Calculated properties

gadolinium manganese boride GdMnB$_4$ (space group Pbam) by r²SCAN => calculated density 7.18 g/cm^3, energy relative to the most stable decomposition products -36 meV atom⁻¹, cohesive energy 5.95 eV/atom, N(E$_F$) 0.21 per eV per atom
potassium zinc telluride K$_2$ZnTe$_2$ (space group Ibam) by HSE => magnetic moment 0.00 Bohr magnetons per atom